SiMe3Cl adsorbed on bare amorphous InGaZnO4, coverage 0.86 per nm², reacted: split into SiC3H9 (on O) and Cl (on Zn), 1 Si-Cl bond opened
functional: ωB97M-V//r²SCAN+rVV10
remark: not checked against measurements; one small patch, and a learned potential made the glass; other products may be lower
reactive adsorption energy relative to the gas-phase molecule (negative = exothermic): -2.83 eV

O3 adsorbed on TiN(111), with a full layer of NH in the places of the next N, coverage 1.08 per nm², reacted: split into O2H (with H from the surface, on Ti) and O (on Ti), 1 O-O bond opened
functional: vdW-DF2
remark: not checked against measurements; an idealized termination; other products may be lower
reactive adsorption energy relative to the gas-phase molecule (negative = exothermic): -5.36 eV